Calculated properties

Bi3La2Sr [P-3m1] / r2SCAN+rVV10 / modulus of rigidity 16 GPa / Young's modulus E 44 GPa